Calculated properties

When Ag3In (P63/mmc) is calculated with DFT-PBEsol, the intrinsic resistivity at 300 K is 5.8 μΩ cm.
We ran DFT-PBEsol on ordered Ta0.25Nb0.75 (P4/nmm, tetragonal) and found that its intrinsic resistivity at 300 K is 18.8 μΩ cm.